Computed values

r2SCAN+SOC run on Au6Sn2BiSb3 in Amm2 (remark: doubtful: it includes the strain energy of another functional's geometry) finished: mixing enthalpy with respect to I4/mmm Au₃SnSb₂ and I4/mmm Au₃SnBi₂ = 2.172 meV atom⁻¹